First-principles data

CoPd (C2/m, no. 12), under biaxial strain of -0.5% in the (100) plane / MEAM (force field) / strain-induced change in total energy: 1.110 meV per atom / average in-plane stress (tensile positive): -2.789 GPa
AlIn2Ga3As6 (Cm), +3.6% shear strain between [001] and [010] / PBE (remark: doubtful: it includes the strain energy of another functional's geometry) / strain-induced change in total energy: 3.919 meV per atom
MoSTe (P-3m1, no. 164), (0001)-plane biaxial strain: +1.6%, cell clamped out of plane / PBE+D3(BJ) / strain-induced change in total energy: 6.464 meV per atom / average in-plane stress (tensile positive): 3.219 GPa
luzonite Ga3AlAs4 (P-43m), +2.4% biaxial strain in the (001) plane, other dimensions held / GFN1-xTB (tight binding) / strain-induced change in total energy: 9.478 meV per atom / average in-plane stress (tensile positive): 2.642 GPa
ZrSnO4 (Cmmm, no. 65), under biaxial strain of -3% in the (010) plane / MACE-MPA-0 (machine-learned potential) / strain-induced change in total energy: 38.92 meV per atom / average in-plane stress (tensile positive): -16.85 GPa
ordered MoS1.25Se0.75 (Cm, no. 8), under biaxial strain of -1.2% in the (100) plane / PET-MAD-S 1.6+D3(BJ) (machine-learned potential) / strain-induced change in total energy: 4.565 meV per atom / average in-plane stress (tensile positive): -3.267 GPa
ZrNi6Si6 (P6/mmm, no. 191), uniaxial strain ε = +0.75% along [0001] / PET-OMat-S (machine-learned potential) / strain-induced change in total energy: 0.688 meV per atom / uniaxial stress (tension positive): 2.503 GPa
monoclinic LaTaO4 (P21/c, no. 14), uniaxial strain ε = +1.5% along [100] / PET-OMat-S (machine-learned potential) / strain-induced change in total energy: 1.252 meV per atom / uniaxial stress (tension positive): 1.770 GPa
wurtzite InP (P63mc), +1% biaxial strain in the (0001) plane / PBE+D3(BJ) / strain-induced change in total energy: 2.185 meV per atom / average in-plane stress (tensile positive): 1.311 GPa
cubic NaTaO3, uniaxial strain ε = -3% along [001] / SevenNet-0+D3(BJ) (machine-learned potential) / strain-induced change in total energy: 16.00 meV per atom / uniaxial stress (tension positive): -14.36 GPa
FeNiHf2O6 (R3, no. 146), under biaxial strain of +1.5% in the (0001) plane / SevenNet-0 (machine-learned potential) / strain-induced change in total energy: 4.114 meV per atom / average in-plane stress (tensile positive): 3.712 GPa
cubic LaAlO3 (Pm-3m), +2.4% biaxial strain in the (001) plane / PBE / strain-induced change in total energy: 13.75 meV per atom / average in-plane stress (tensile positive): 7.827 GPa
α-BeSO4, -3% axial strain along [110] at fixed cross-section / PBE+D3(BJ) / strain-induced change in total energy: 2.606 meV per atom / uniaxial stress (tension positive): -2.071 GPa
ordered AlP0.375As0.625 (Pm, no. 6), -3.6% axial strain along [001] at fixed cross-section / GFN1-xTB (tight binding) / strain-induced change in total energy: 11.42 meV per atom / uniaxial stress (tension positive): -4.835 GPa
Ta3W2C5 (I4/mmm, no. 139), under biaxial strain of -1.6% in the (001) plane / PET-OMAD-S (machine-learned potential) / strain-induced change in total energy: 13.07 meV per atom / average in-plane stress (tensile positive): -12.78 GPa
hcp Tm, uniaxial strain ε = -3% along [11-20] / PET-OMat-S (machine-learned potential) / strain-induced change in total energy: 5.200 meV per atom / uniaxial stress (tension positive): -1.878 GPa